PbCd4S4Se (I-4m2, No. 119) | LDA | volume: 26.4 Å³ per atom
TiPt2S2Se4, sheet, -1% uniaxial strain along a shortest lattice vector | PBEsol | hole mass (harmonic mean over directions): 0.302 m_e | energy relative to the unstrained cell: 0.862 meV/atom | uniaxial stress, positive in tension: -0.716 N/m